Calculated properties

An O atom (bonded to 1 O at 1.45 Å and 2 Hf at 2.21 to 2.24 Å; 2.8 Å from the defect's centre; 3.0 Å into the amorphous HfO2 from the interface) at interstitial O (charge +2; 1.8 Å into the amorphous HfO2 from the interface) in a stack of amorphous HfO2 on amorphous SiO2 was studied in HSE06 ΔSCF (remark: atoms' shifts narrowly missed their lab check; one small model of the interface; includes a wider rearrangement of the stack; atoms move off their sites), where its defect-induced shift in the O 1s binding energy of the same atom equals 3.91 eV.

An O atom (of a hydroxyl; neighbours Zn at 2.05 Å (which has 4 O), In at 2.16 Å (5 O), In at 2.51 Å (6 O); H at 0.988 Å; 0.99 Å from the defect) at two interstitial H from a split H2 (charge 0; as one H on metal and a hydroxyl; the metals nearest to either H are Zn at 1.7 Å, Zn at 1.8 Å, Zn at 2.2 Å, In at 2.6 Å and In at 2.8 Å) in amorphous In-Ga-Zn oxide (In:Ga:Zn = 2:1:3) was studied in r2SCAN ΔSCF (remark: a learned potential made the glass), where its ΔBE(O 1s) relative to the O mean in the defect-free film equals 1.51 eV.

Within PBEsol ΔSCF on HSE06 geometries, an O atom (bonded to 4 Hf at 2.15 to 2.27 Å; 2.5 Å from the defect's centre; 1.3 Å into the amorphous HfO2 from the SiO2/HfO2 interface nearest the channel's upper face) at an O vacancy (charge 0; 1.0 Å into the amorphous SiO2 from the SiO2/HfO2 interface nearest the channel's upper face) in a stack of HfO2/SiO2 (IL)/Si(110) (remark: atoms' shifts narrowly missed their lab check; one small model of the interface) is found to have a defect-induced shift in the O 1s binding energy of the same atom of 0.07 eV, a ΔEB^initial(O 1s) vs. the same atom without the defect of 0.16 eV and a contribution of final-state screening to the oxygen 1s XPS shift compared with the same atom without the defect of -0.09 eV.

An O atom (in C6H18N3O3Zr; bonded to O and C; accepting an H bond from O) of the adsorbed product of the step O-Zr(NMe2)3* + O3 → O-Zr(NMe2)2(NMeCH2-OOOH)* (earlier: Zr(NMe2)4 binds at O-H and loses NMe2 as HNMe2) on (101) surface of α-cristobalite SiO2 with a single-silanol density of 4.9 nm⁻² (adsorbed at a surface density of 0.61 × 10¹⁴ per cm²) was studied in HSE06 ΔSCF on r2SCAN+rVV10 geometries (remark: not checked against measurements; the product may have lower forms; less sure, as electrons probably drifted into a level that the hole pulls down), where its O 1s core-level shift with respect to O bound to another O in gaseous O3 equals -2.73 eV.